Formula; System; Theory; Remark; Log10 of the zero-point-corrected reverse rate per second (at 125 °C); Log10 of the zero-point-corrected reverse rate per second (at 400 °C)
regular network Zn-O bond near the interface of a-InGaZn4O7 with an a-HfO2 overlayer; 0.2 Å into the amorphous HfO2 from interface 1, total charge 0, reaction: Zn-O + H2 → Zn-H + H-O; r2SCAN + transition-state theory with a kT/h prefactor; "one path at one site in one model; an end point may not be fully relaxed; not checked against measurements"; 1.5; 6.4